We ran r²SCAN on ZrAl3-type MnPd$_{3}$ (temp. 600 K) (remark: metallic, and in good metals electrons carry most of the heat; by PBEsol, their part is 43 W/(m K) at 300 K; the lattice part leaves out scattering by electrons, so may be too high) and found that its lattice thermal conductivity is 2.6 W/(m K), its isotopically pure lattice thermal conductivity is 2.6 W/(m K), its lattice thermal conductivity in 100 nm grains is 2.3 W/(m K), its lattice thermal diffusivity is 0.94 mm²/s, its isochoric heat capacity is 2.76 MJ/(m³ K) and its heat capacity weighted anharmonic linewidth percent of frequency is 3.9.
We ran r2SCAN+U on tetragonal CrGeWO$_{6}$ (space group P4$_{2}$nm) (temp. 600 K) and found that its lattice thermal conductivity is 11 W/(m K), its isotopically pure lattice thermal conductivity is 11 W/(m K), its lattice thermal conductivity in 100 nm grains is 6.7 W/(m K), its lattice thermal diffusivity is 3.0 mm²/s, its isochoric heat capacity is 3.68 MJ/(m³ K) and its heat capacity weighted anharmonic linewidth percent of frequency is 2.0.